Formula, Symmetry, System, Functional, Remark, Result, lab value
amorphous Ta2O5 with 4.7 OH per nm², -, "reaction O-H* + Ru(tmm)(CO)3 → O-Ru(CO)3(tmm·H)* (Ru(tmm)(CO)3 = tricarbonyl(trimethylenemethane)ruthenium) at a full inhibitor layer of trimethoxy(propyl)silane (bound by Si(nPr)(OMe)3 + H* → SiC5H13O2* + CH4O; 1.6 per nm²), less one molecule per cell,, 1.27 nm² cell, gas at 10 Pa", transition-state theory on HSE06-D3(BJ)//r²SCAN+rVV10, "not checked against measurements; one patch of a glass that a learned potential made; the product can fall back, so it assumes a further step that takes 1 s; the slab has a lower form; with estimated vibrations", "log10 of the net rate per site in s⁻¹, ignoring competing reactions (150 °C) -6.4; log10 of the net rate per site in s⁻¹, ignoring competing reactions (250 °C) -6.1; log10 of the net rate per site in s⁻¹, ignoring competing reactions (350 °C) -7.3", -
α-cristobalite SiO₂(101) with single silanols (one OH per surface Si) at 4.9 per nm², -, "reaction O-Hf(NEtMe)3* + OH → O-Hf(NEtMe)2(OH)* + NEtMe (ligand's substitution by a radical; following O-H* + Hf(NEtMe)4 → O-Hf(NEtMe)3* + HNEtMe; the grafted Hf is bonded to one O and one OH of the surface), 1.63 nm² supercell", HSE06-D3(BJ)//r²SCAN+rVV10, not checked against measurements, reaction energy (from the separated reactants to the separated products) -1.65 eV, -
a single Al adatom on Pd(111), -, -, transition-state theory on PBEsol, the same calculation in r2SCAN+rVV10 missed its lab check on barriers, rate per path of hopping in the easiest direction (25 °C) 4.7e+09 s⁻¹; rate per path of hopping in the easiest direction (100 °C) 1.8e+10 s⁻¹; rate per path of hopping in the easiest direction (250 °C) 8.8e+10 s⁻¹; rate per path of hopping in the easiest direction (400 °C) 2.1e+11 s⁻¹, -
reaction iPr-amd* → CH3CH(CH2)NC(CH3)NCH(CH3)CH3* + H* on Co/Si-terminated CoSi(100), -, "iPr-amd: N,N'-diisopropylacetamidinate", r²SCAN+rVV10//rev-vdW-DF2, not checked against measurements; the slab's lower magnetic state isn't used, reaction energy (each species adsorbed separately) -0.01 eV, -
amorphous In-Ga-O with In:Ga = 1:1, -, "O atom (bonded to 2 In and 2 Ga at 1.89 to 2.30 Å), quenched structure 2, no defects", DFT-r2SCAN, such values missed their lab check; a learned potential made the glass, quadrupole coupling C_Q of ¹⁷O 1.68 MHz; field-gradient asymmetry η 0.79, -
wurtzite GaN, P6₃mc, -, r²SCAN + Boltzmann transport (3- and 4-phonon and isotope scattering), only informally compared with measurements, lattice thermal conductivity at 300 K (perpendicular to c) 240 W/(m K); lattice thermal conductivity at 300 K (along c) 241 W/(m K), "thermal conductivity = 225 W/(m K) (wurtzite, along c, low defect density, natural isotopes)"
Sn_Ta in a-Ru₅₀Ta₅₀, -, "mean across local environments, one per site", PBEsol on r²SCAN geometries, the same calculation in r2SCAN missed its lab check; a learned potential made the glass; only 2 sites gave a value; sites were chosen for an easy hop of the host's atom, activation energy of the vacancy hop relative to Ta's own (barrier difference less binding) -0.77 eV, -
an isolated pair of neutral O and Cr atoms, -, "lowest electronic state found, head-on collision, by centre-of-mass energy", scalar-relativistic CCSD(T), not checked against measurements, distance of closest approach (at 1000 eV) 0.3686 Å; distance of closest approach (at 3000 eV) 0.2284 Å, -
c-Si, -, "Cᵢ-Au_Si complex, charge 0, spin 3/2, about Cs symmetry, nucleus: Si with 3 Si at 2.38 to 2.39 Å and 1 Au at 2.53 Å, 5.66 Å from the atom with the most spin", r²SCAN on HSE06 geometries, a state with opposed spins is lower; the ground state is unsure, net spin on the atom (in its Voronoi cell) 0.069 electrons, -
gas-phase dissociative electron attachment e⁻ + SnH3(iPr) → SnH2(iPr)⁻ + H, -, -, ωB97M-V//ωB97X-D3(BJ), not checked against measurements, thermochemical threshold energy at 0 K 1.42 eV, -
cyclo[CCHCHCHCHCH]* → cyclo[CCCHCHCHCH]* + H* on Ru(101̄5), -, -, optB88-vdW//rev-vdW-DF2, the same calculation in rev-vdW-DF2 missed its lab check, activation barrier from the adsorbed reactant 0.82 eV, -
"Ce-doped t-Hf₀.₅Zr₀.₅O₂ (P42/nmc, 12.5% Ce on cation sites)", -, "in-plane lattice fixed to the polar phase's (111) plane at 0% biaxial strain, most stable orientation of this phase, one Hf₁₄Zr₁₄Ce₄O₆₄ special quasirandom structure", DFT (LDA), not checked against measurements, mean optical permittivity 5.75, -
clean C54-TiSi₂(001), -, "reaction MoO2Cl2 → MoO2Cl* + Cl* at a full inhibitor layer of pyridine (bound by pyridine → C5H4N* + H*; 3.8 per nm²), less one molecule per cell,, surface cell area 1.57 nm²", r²SCAN+rVV10, "not checked against measurements; from a constrained structure, not a true saddle; the slab has a lower form", transition-state energy (relative to the separated reactants) -4.78 eV, -
alpha-N₄Si₃, -, Taᵢ center, r²SCAN with HSE06 band edges, a lower state may be missing, zero phonon line (electron capture at charge +2) 3.35 eV; relaxation energy (electron capture at charge +2) 0.53 eV; mean phonon energy (electron capture at charge +2) 82 meV; lower bound on the Huang Rhys factor (electron capture at charge +2) 6.5; classical barrier to nonradiative capture (electron capture at charge +2) 3.77 eV; emission width at 300 K (electron capture at charge +2) 0.51 eV, -
amorphous indium gallium zinc oxide with an atomic ratio of In:Ga:Zn = 3:1:2, -, "O atom (bonded to 2 In and 2 Zn; 2.93 Å from the defect) at an O vacancy (charge 0; the missing O was bonded to 4 In; nearest metals In at 1.7 Å, In at 2.1 Å, In at 2.2 Å, In at 2.4 Å and Ga at 3.4 Å)", HSE06 on r²SCAN geometries, such values missed their lab check; a learned potential made the glass; includes a lasting rearrangement of the glass, quadrupole coupling C_Q of ¹⁷O -2.41 MHz, -
a-Ga₂O₃:F_i, -, "q = -1, fluoride, d(F–Ga) = 2.05 Å, 2.05 Å", DFT-r2SCAN, a learned potential made the glass, "highest harmonic wavenumber of the defect's atoms, with the host held 366 cm-1; Bader charge of that F -0.81 e", -
amorphous indium gallium zinc oxide with an atomic ratio of In:Ga:Zn = 2:2:1, -, "O atom (bonded to 4 In at 2.08 to 2.19 Å), quenched structure 7, no defects", HSE06 on r²SCAN geometries, such values missed their lab check; a learned potential made the glass, quadrupole coupling C_Q of ¹⁷O 1.43 MHz, -
gaseous ZrCl3Br, -, name: bromotrichlorozirconium, CCSD(T)//ωB97X-D3(BJ), not checked against measurements, adiabatic ionization energy 10.89 eV; vertical electron affinity 1.06 eV; adiabatic electron affinity 1.63 eV; anion vertical detachment energy 2.18 eV, -
bare a-InGaZnO₄ surface, -, "O atom (bonded to Ru, and to Zn of the surface) of intact adsorbed RuO4, adsorption density 0.86 nm⁻²", r²SCAN+rVV10, "one small patch, and a learned potential made the glass", bond length O-Ru 1.75 Å; bond length O-Zn (to the surface) 2.03 Å; height above the adsorbate-free surface's top heavy atom 0.3 Å, -
amorphous Al₂O₃ surface with an OH density of 7.2 nm⁻², -, "reaction [C6H6N]* + Mo(PhEt)2 → [C6H6N]Mo(PhEt)* + PhEt (Mo(PhEt)2 = bis(ethylbenzene)molybdenum) at a full inhibitor layer of aniline (bound by aniline + OH* → C6H6N* + H2O; 4.5 per nm²), less one molecule per cell,, surface cell area 1.11 nm²", optB88-vdW//r²SCAN+rVV10, not checked against measurements; one patch of a glass that a learned potential made; the slab has a lower form, reaction energy (from the separated reactants to the separated products) 1.05 eV, -
"AlCl3 adsorbed on bare diamond(100), with symmetric dimers (2×1)", -, "coverage 0.99 per nm², intact", RPA+rSE@PBEsol//r²SCAN+rVV10, "not checked against measurements; partly dissociated, with a bond stretched by over 18%; counts from the monomer, though the vapour can be largely dimers", adsorption energy (negative if bound) -2.08 eV, -
gaseous AsH(NEt2), -, name: (diethylamido)hydridoarsenic, ωB97M-V//ωB97X-D3(BJ), not checked against measurements, adiabatic electron affinity 0.94 eV, -
isolated neutral Tc–Ru atom pair, -, "lowest-energy electronic solution found, classical scattering integral over the repulsive part of the pair potential, energy as E_CM", scalar-relativistic MP2, "not checked against measurements; less sure, as one determinant describes the pair poorly; far from CCSD(T), as second order isn't enough", momentum-transfer cross section (at 100 eV) 4.36 Å²; momentum-transfer cross section (at 300 eV) 2.98 Å²; momentum-transfer cross section (at 1000 eV) 1.78 Å²; momentum-transfer cross section (at 3000 eV) 0.957 Å², -
amorphous indium gallium zinc oxide with an atomic ratio of In:Ga:Zn = 2:1:1, -, "O atom (bonded to 2 In, 1 Ga and 1 Zn; 2.88 Å from the defect) at interstitial H (charge +1; as a hydroxyl; nearest metals Zn at 2.4 Å, Ga at 2.5 Å, In at 2.6 Å, In at 2.7 Å and In at 2.7 Å)", DFT-r2SCAN, "such values missed their lab check; a learned potential made the glass; the sign means little, as η is near 1", quadrupole coupling C_Q of ¹⁷O 2.24 MHz; field-gradient asymmetry η 0.97, -